formula & space group & case & functional & surface energy per unit area [J m⁻²] \\
\hline
MgPt2Au & P2/m & (001) surface & r2SCAN & 0.79 \\
trigonal Rh$_{11}$Lu$_4$Cs$_2$ (0001) surface & P$\bar{3}$m1 & - & PBE & 0.01 \\
monoclinic Pb$_2$TlCl$_7$ (100) surface & C2/m & terminated at a different atomic plane & r2SCAN+rVV10 & 0.22 \\
LaTc4Si2 & Cmmm & (010) surface & PBE & 1.41 \\
orthorhombic NiBaP (201) surface & Pnma & NM calculation & r2SCAN & 0.81 \\
cubic PbAuCa (210) surface & F$\bar{4}$3m & - & r2SCAN & 0.81 \\
monoclinic barium disulfide (111) surface & C2/c & - & r2SCAN+rVV10 & 0.47 \\
tetragonal SnRuLa (001) surface & P4/nmm & - & r2SCAN & 0.40 \\
Pd3Tl & Pm-3m & (111) surface & r2SCAN+rVV10 & 1.33 \\
ZrTe & P-6m2 & (11-20) surface & r2SCAN+rVV10 & 1.34 \\
michenerite (PdBiTe) & - & (211) surface & r2SCAN & 0.60 \\
L12 La3In & Pm-3m & (211) surface & r2SCAN & 0.89 \\
SrAgSn & Pnma & (100) surface & PBE & 0.68 \\
BaAlSi & P-6m2 & (10-12) surface & PBE & 0.78 \\
orthorhombic GaIr$_2$B (013) surface & Amm2 & - & r2SCAN & 0.92 \\
hexagonal NiBaAs (10$\bar{1}$2) surface & P6$_3$/mmc & NM calculation & PBE & 0.61 \\
cubic CuNiY$_2$ (111) surface & Fm$\bar{3}$m & NM calculation & r2SCAN & 1.26 \\
Heusler LaAu2In & Fm-3m & (331) surface & PBE & 0.79 \\
RuAsTe & P21/c & (010) surface & r2SCAN+rVV10 & 1.37 \\
PrNiH3 & Cmcm & (010) surface, no spin & r2SCAN & 0.78 \\
Nb3P4S3 & Im-3m & (211) surface, another cut & r2SCAN & 0.76 \\
chalcostibite-type copper antimony diselenide (001) surface & - & - & PBE & 0.08 \\
monoclinic InPd$_2$Sr$_2$ (110) surface & C2/c & - & r2SCAN & 0.74 \\
tetragonal RuLaSi (001) surface & P4/nmm & - & PBE & 0.41 \\
BaZrO3 & R-3 & (0001) surface & r2SCAN+rVV10 & 0.73 \\
SrSI & P21/c & (100) surface & rev-vdW-DF2 & 0.13 \\
Ti3As4Se2S4 & P-3m1 & (0001) surface & r2SCAN & 0.05 \\
CsCl-type RuZr (210) surface & - & - & PBE & 2.36 \\
hexagonal SnCuTi (10$\bar{1}$2) surface & P6$_3$mc & - & r2SCAN & 1.33 \\
tetragonal RuLaGe$_3$ (101) surface & I4mm & - & r2SCAN & 1.29 \\
tetragonal CoLaSi$_3$ (110) surface & I4mm & NM calculation & r2SCAN & 1.35 \\
tetragonal ThLaN$_2$ (110) surface & P4/mmm & - & r2SCAN & 0.91 \\